Al3ZnAg4La2 [C222, #21] | HSE06 | electronic density of states near the Fermi level (within about 0.4 eV) 0.554 states/eV per atom
Zn2Rh3Zr [P-3m1, #164] | PBEsol | electronic density of states near the Fermi level (within about 0.4 eV) 0.371 states/eV per atom | Hill shear modulus 70.14 GPa | Hill-averaged Young's modulus 187.9 GPa | elastic modulus C11 300.7 GPa | elastic modulus C12 149.5 GPa | elastic modulus C13 131.8 GPa
Y5Ge3 [P63/mcm, #193], Co substituting for Ge (CoGe), with 8.33% cobalt | HSE06 | electronic density of states near the Fermi level (within about 0.4 eV) 0.448 states/eV per atom
Al3GaCo3 [R-3m, #166], neutral Al on the Ga site (AlGa), supercell of 28 atoms | HSE12s | electronic density of states near the Fermi level (within about 0.4 eV) 0.204 states/eV per atom | spin polarization near the Fermi level 11.03 % | net μ_spin per cell 16.64 μB | largest on-site spin moment 1.565 μB
Zn3Sc4Si [R-3m, #166], neutral Si on the Zn site (SiZn) (next to 8 Sc and 6 Zn), supercell of 32 atoms | PBEsol | electronic density of states near the Fermi level (within about 0.4 eV) 0.636 states/eV per atom
Mo2W3Nb2 [R-3m, #166] | rev-vdW-DF2 | electronic density of states near the Fermi level (within about 0.4 eV) 0.473 states/eV per atom
VMnTlCl6 [P312, #149], neutral missing Cl atom (Va_Cl), supercell of 27 atoms | r2SCAN | electronic density of states near the Fermi level (within about 0.4 eV) 0.206 states/eV per atom | spin polarization near the Fermi level 100 % | net μ_spin per cell 22 μB | largest on-site spin moment 4.540 μB
AlCo2Zr2 [P4/mbm, #127], neutral Co on the Al site (CoAl), supercell of 30 atoms | HSEsol | electronic density of states near the Fermi level (within about 0.4 eV) 0.449 states/eV per atom | spin polarization near the Fermi level 16.38 % | net μ_spin per cell 12.22 μB | largest on-site spin moment 1.948 μB
MoZr4HfN6 [P3m1, #156] | r2SCAN+SOC | electronic density of states near the Fermi level (within about 0.4 eV) 0.395 states/eV per atom
Mg3Pt2PdGa3 [P31m], neutral Ga-on-Pt antisite, 27-atom cell | rVV10 | electronic density of states near the Fermi level (within about 0.4 eV) 0.348 states/eV per atom
CSi3 [Cmme, #67] | MGGAC | electronic density of states near the Fermi level (within about 0.4 eV) 0.104 states/eV per atom
GaCuLa [P31m, #157], neutral missing Cu atom (VCu) (next to 3 Ga and 6 La), supercell of 27 atoms | N12 | electronic density of states near the Fermi level (within about 0.4 eV) 0.658 states/eV per atom
GaRh3CaGe [P-6m2, #187], neutral missing Ca atom (VCa), supercell of 36 atoms | BLYP | electronic density of states near the Fermi level (within about 0.4 eV) 0.511 states/eV per atom
Al3Mg2B10 [P6/mmm, #191], Ag substituting for Mg (AgMg), with 25% silver | LDA | electronic density of states near the Fermi level (within about 0.4 eV) 0.118 states/eV per atom
AuPd9Ta2 [P4/mmm, #123] | OFR2 | electronic density of states near the Fermi level (within about 0.4 eV) 0.305 states/eV per atom
Ti8CN4 [R-3m, #166] | HSE06 | electronic density of states near the Fermi level (within about 0.4 eV) 0.412 states/eV per atom
MnMoV2 [P4/mmm, #123], neutral vanadium on the Mn site, supercell of 32 atoms | PBEsol | electronic density of states near the Fermi level (within about 0.4 eV) 0.663 states/eV per atom
AgMo7 [C2/m, #12], Zn substituting for Ag (ZnAg), substitution level 1/4 | r2SCAN+SOC | electronic density of states near the Fermi level (within about 0.4 eV) 0.654 states/eV per atom
CuCr2Te4 [I41/amd], Bi substituting for Cu, 1 in 4 | r2SCAN | electronic density of states near the Fermi level (within about 0.4 eV) 0.288 states/eV per atom | spin polarization near the Fermi level 30.51 % | net μ_spin per cell 22.72 μB | largest on-site spin moment 3.280 μB
OsMnV2 [P4/mmm, #123] | WC | electronic density of states near the Fermi level (within about 0.4 eV) 1.004 states/eV per atom
Ba3MgAg3 [P-1], neutral Ba vacancy (7-fold site), 28-atom cell | r2SCAN+SOC | electronic density of states near the Fermi level (within about 0.4 eV) 0.666 states/eV per atom
SnV3 [P4/mmm, #123], neutral missing vanadium atom (Va_V) (site 1 of 2), supercell of 32 atoms | r2SCAN+SOC | electronic density of states near the Fermi level (within about 0.4 eV) 0.902 states/eV per atom
TaCa3O6 [R-3, #148] | BEEF-vdW | electronic density of states near the Fermi level (within about 0.4 eV) 0.987 states/eV per atom
HgAu4Hf [C2/m, #12] | PBEsol | electronic density of states near the Fermi level (within about 0.4 eV) 0.330 states/eV per atom
Al3Zn9Mo2 [P-3m1, #164], neutral Zn on the Mo site (ZnMo), supercell of 42 atoms | r2SCAN (remark: doubtful: the average over energy may be far from the value at the Fermi level itself, and can even change the other way) | electronic density of states near the Fermi level (within about 0.4 eV) 0.245 states/eV per atom
Al9Ru2Y3 [Immm, #71], neutral missing Al atom (VAl) (8-fold site), supercell of 28 atoms | HSE06 (remark: doubtful: the average over energy may be far from the value at the Fermi level itself, and can even change the other way) | electronic density of states near the Fermi level (within about 0.4 eV) 0.404 states/eV per atom
BiPtRaO6 [P312, #149], neutral Pt self-interstitial (Pt_i), supercell of 27 atoms | r2SCAN | electronic density of states near the Fermi level (within about 0.4 eV) 0.579 states/eV per atom
Pt6Mg2B [P4/mmm, #123], neutral Ar in an interstitial position (Ar_i), supercell of 36 atoms | r2SCAN | electronic density of states near the Fermi level (within about 0.4 eV) 0.461 states/eV per atom
Ir2Mo [Pnma, #62], Ag substituting for Ir (AgIr) (site 2 of 2), substitution level 1/16 | HSE06 | electronic density of states near the Fermi level (within about 0.4 eV) 0.449 states/eV per atom
Bi2Te3-type In2Te3, Ta substituting for In (TaIn), with 25% tantalum | SCAN | electronic density of states near the Fermi level (within about 0.4 eV) 0.485 states/eV per atom
AgIrRu6 [P4/mmm, #123], neutral missing Ir atom (VIr), supercell of 32 atoms | LDA | electronic density of states near the Fermi level (within about 0.4 eV) 1.349 states/eV per atom
MoTaS3Se [Cm, #8], F substituting for S (FS) (site 1 of 3), substitution level 1/18 | HSE06+D3(BJ) | electronic density of states near the Fermi level (within about 0.4 eV) 0.323 states/eV per atom